First-principles data

Mg19OsS20 (space group Pmmm)
functional: hybrid DFT (HSE06)
calculated band gap with spin-orbit coupling: 1.72 eV

Ba4AgTa3O12 (space group Im-3m)
functional: hybrid DFT (HSE06)
calculated band gap with spin-orbit coupling: 2.21 eV

Mg6Pd5HfBr36 (space group C2)
functional: hybrid DFT (HSE06)
calculated band gap with spin-orbit coupling: 1.88 eV

Li₂₃Zr₁₂N₂₃ (space group R3)
functional: hybrid DFT (HSE06)
calculated band gap with spin-orbit coupling: 1.87 eV

Ag16BiAl7B8Se32 (space group P-4)
functional: r2SCANh
calculated band gap with spin-orbit coupling: 1.71 eV

Cu16In8Al8GeS31 (space group P1)
functional: r2SCANh
calculated band gap with spin-orbit coupling: 0.77 eV
density: 4.19 g/cm³
energy above competing phases: 39 meV/atom

GeSi₁₁C₁₂ (space group P3m1)
functional: HSE06+D3
calculated band gap with spin-orbit coupling: 3.07 eV
density: 3.57 g/cm³
energy above competing phases: 30 meV/atom

Sr₁₆Bi₈AuSc₇O₄₈ (space group P-1)
functional: r2SCANh
calculated band gap with spin-orbit coupling: 1.41 eV
density: 6.57 g/cm³
energy above competing phases: 24 meV/atom

AgRe8Te8Se8Cl31 (space group P1)
functional: HSE06+D3
calculated band gap with spin-orbit coupling: 2.06 eV
density: 4.94 g/cm³
energy above competing phases: 15 meV/atom

Mg₁₁Cd₆SnSe₆S₁₂ (space group P1)
functional: HSEsol
calculated band gap with spin-orbit coupling: 1.97 eV
density: 3.62 g/cm³
energy above competing phases: 88 meV/atom

Sr₁₆Sn₇PoO₃₂ (space group P2/m)
functional: r2SCANh
calculated band gap with spin-orbit coupling: 3.18 eV
density: 5.82 g/cm³
energy above competing phases: 14 meV/atom

Zr₂₄Sn₇RuO₆₄ (space group P-43m)
functional: hybrid DFT (HSE06)
calculated band gap with spin-orbit coupling: 3.69 eV

Li60AgNb11O58(O2) (space group Pm)
functional: hybrid DFT (HSE06)
calculated band gap with spin-orbit coupling: 2.55 eV

Hf7Pt8Sn4Sb4 (space group I-4m2)
functional: hybrid DFT (HSE06)
calculated band gap with spin-orbit coupling: 1.19 eV

Mg₃₁Pd₂Zr₁₅O₆₄ (space group Pm)
functional: hybrid DFT (HSE06)
calculated band gap with spin-orbit coupling: 2.33 eV

Y₁₂BiTa₃O₂₈ (space group P2)
functional: r2SCANh
calculated band gap with spin-orbit coupling: 3.61 eV
density: 6.41 g/cm³
energy above competing phases: 3 meV/atom

UZr₂₃CO₂₃N₁₆ (space group Pm)
functional: r2SCANh
calculated band gap with spin-orbit coupling: 2.42 eV
density: 5.32 g/cm³
energy above competing phases: 47 meV/atom

Zn₁₅Os(CO₃)₁₆ (space group R-3)
functional: hybrid DFT (HSE06)
calculated band gap with spin-orbit coupling: 2.33 eV

Sr₇Sn₂₃Sb₂O₃₂ (space group P1)
functional: hybrid DFT (HSE06)
calculated band gap with spin-orbit coupling: 1.21 eV
density: 5.59 g/cm³
energy above competing phases: 117 meV/atom

Ba₁₈Y₁₁BiMo₆O₅₄ (space group C2/m)
functional: hybrid DFT (HSE06)
calculated band gap with spin-orbit coupling: 0.72 eV

La₁₆In₁₅IrO₄₈ (space group P-1)
functional: r2SCANh
calculated band gap with spin-orbit coupling: 2.53 eV
density: 7.34 g/cm³
energy above competing phases: 4 meV/atom

Hf₃Ti₁₂WO₃₂ (space group P1)
functional: hybrid DFT (HSE06)
calculated band gap with spin-orbit coupling: 1.52 eV
density: 5.87 g/cm³
energy above competing phases: 51 meV/atom

K₁₅AgN₁₆O₁₆F₃₂ (space group Cm)
functional: r2SCANh
calculated band gap with spin-orbit coupling: 2.88 eV
density: 2.40 g/cm³
energy above competing phases: 25 meV/atom

Al18AsN17 (space group Fmm2)
functional: hybrid DFT (HSE06)
calculated band gap with spin-orbit coupling: 2.17 eV